Q: What does PET-MAD-S 1.6 (machine-learned potential) give for zinc silicon nitride (ZnSiN$_2$) (P$\bar{6}$m2)?
A: The volume per atom is 11.9 Å3/atom.

Q: What does PW91 give for TaSi$_2$C$_3$ (P3m1)?
A: The near-Fermi-level density of states (DOS, window half-width ≈ 0.4 eV) is 0.208 states/eV per atom.

Task: estimate the PBEsol result for Li$_2$ZrSO$_6$ (R3).
Answer: computed minimum direct band gap 3.315 eV

Q: What does rev-vdW-DF2 give for TiSe2 (P-3m1) (on the lattice of SnSe2)?
A: The avg. Fermi velocity v$_F$ is 1.911 10⁵ m/s.

Task: estimate the r2SCAN result for Pt$_2$Cu$_3$ (P$\bar{3}$m1) (lattice parameters set to Pt$_2$Al$_3$ values) (remark: doubtful).
Answer: near-Fermi-level density of states (DOS, window half-width ≈ 0.2 eV) 0.679 states/eV per atom

Task: estimate the PBE+D3(BJ) result for ordered WS$_{1.75}$Se$_{0.25}$ (Cm).
Answer: computed minimum direct band gap 1.442 eV

Task: estimate the PBE result for ScIn2AlN4 (Fmmm).
Answer: formation enthalpy -0.47 eV/atom

Q: What does SevenNet-l3i5 (machine-learned potential) give for ordered Hf$_{1.5}$Zr$_{1.5}$O (C2) (biaxial ε$_∥$ = -1%, (001) plane)?
A: The volume per atom is 17.7 Å3/atom.

Q: What does SevenNet-0 (machine-learned potential) give for Sn$_2$CSiO$_8$ (Cmmm)?
A: The volume per atom is 11.6 Å3/atom.

Q: What does PET-OMAD-S+D3(BJ) (machine-learned potential) give for KBiHf2O6 (Pmm2) (at 2.5 GPa)?
A: The volume per atom is 13.4 Å3/atom.

Task: estimate the PBE result for ordered Hf$_{0.5}$Zr$_{0.25}$Ti$_{0.25}$O$_2$ (I$\bar{4}$).
Answer: computed minimum direct band gap 3.506 eV

Q: What does PBE give for BaNi$_2$GeSn (I4mm)?
A: The near-Fermi-level density of states (DOS, window half-width ≈ 0.2 eV) is 0.671 states/eV per atom.